Calculated properties

| compound | case | method | remark | m*e,opt of the undoped host at matched carrier density with jellium compensation [m₀] | unscreened free-carrier plasma energy of the undoped crystal with as many electrons and a uniform neutralising background [eV] |
|---|---|---|---|---|---|
| Si3Ge (P-4m2) containing 1.5×10²¹ Bi atoms/cm³ in place of 12.5% of the Ge atoms | long-range-ordered alloy, regularly spaced neutral dopants, constrained to the pristine r2SCAN cell, no SO coupling | HSE06 on r2SCAN geometries | this method missed its lab check; the sampled k-points may miss some valleys | 0.438 | 2.18 |